First-principles data

rev-vdW-DF2 gives the step in which adsorbed NH3 and adsorbed F react to give adsorbed NH2 and adsorbed HF on Rh(111) (remark: not checked against measurements) a reaction energy with each species adsorbed separately of 0.34 eV.

HSE06-D3(BJ)//r2SCAN+rVV10 predicts that the reaction MoOF4 → MoOF3* + F* at a full inhibitor layer of acetic acid (bound by AcOH + NH2* → C2H3O2* + NH3; 4.3 per nm²), less one molecule per cell, on amorphous Si3N4 with 4.3 NH2 and 4.3 NH per nm² (1.16 nm² cell) (remark: not checked against measurements; its edge-sharing tetrahedra may be unusually reactive; one patch of a glass that a learned potential made; other bonds change too; the slab has a lower form) has an energy change of reaction from isolated reactants to adsorbed products of -1.55 eV.

optB88-vdW//rev-vdW-DF2 gives the loss of one H atom from adsorbed CH2C(C)O to the Mo(321) surface, leaving CHC(C)O* and H* (remark: not checked against measurements) a reaction energy with each species adsorbed separately of -0.39 eV.

RPBE//rev-vdW-DF2 gives the loss of one H atom from adsorbed C2H4 to the Ru(10-15) surface, leaving CH2CH* and H* (remark: not checked against measurements) a reaction energy with each species adsorbed separately of 0.31 eV.

r2SCAN+rVV10 predicts that the reaction Hf(MeCp)2Me(OMe) → Hf(MeCp)2(OMe)* + Me* (Hf(MeCp)2Me(OMe) = methoxo(methyl)bis(methylcyclopentadienyl)hafnium) at a full inhibitor layer of butanal (bound by butanal → C4H7O* + ½ H2; 4.0 per nm²), less one molecule per cell, on clean (110) surface of tungsten (A = 1.48 nm² per cell) (remark: not checked against measurements; the inhibitors move aside, over an unknown barrier) has an energy change of reaction from isolated reactants to adsorbed products of 1.43 eV.

optB88-vdW//rev-vdW-DF2 predicts that CH3NH* dissociation to CH2NH* + H* over the hexagonal MoSi2(10-11) surface with Si termination (remark: not checked against measurements) has a reaction energy with each species adsorbed separately of 0.20 eV.

HSE06-D3(BJ)//r2SCAN+rVV10 predicts that the reaction H* + H* → H2(g) (recombinative desorption) at neighbouring atoms of two dimers in one row (Si-H and Si-H) on H-terminated Si(001)-(2×1) with a single As atom as the dimer partner of the first atom (no As–H bond, A = 2.36 nm²) (remark: not checked against measurements) has a reaction energy to the separated products of 2.35 eV, a ΔE(ads. products), pre-desorption reaction energy of 2.27 eV and an energy needed to release the adsorbed product into the gas phase of 0.08 eV.

RPBE//rev-vdW-DF2 predicts that the reaction Ir(MeCp)* → Ir(cyclo[C(CH2)CHCHCHCH])* + H* on Ir(211) (remark: this method puts whole depositions too far uphill) has a reaction energy with each species adsorbed separately of -0.55 eV.